Computed values

Q: What does r²SCAN give for Sc2InGa2N5 in P-1?
A: The volume is 11.0 Å³/atom.